Crystal; Space group; Method; Remark; Result
GaAl4N2P3; I-4m2; TASK; -; "threshold energy for strong absorption (10 per micrometer) 3.931 eV; optical reflectivity at a wavelength of 589 nm 21.40 %; real refractive index (589 nm) 2.716; absorption index k at 589 nm 0.118; real refractive index (193 nm) 2.809; absorption index k at 193 nm 2.290"
In3GaP2As2; C2; OFR2; doubtful: the result may owe much to the strain of another method's geometry; theoretical E_g 0.18 eV